Computed values

- Zr4NiP (#124), Pt_Ni, with 25% platinum: HSEsol density of states within about 0.4 eV of the Fermi level 0.635 states/eV per atom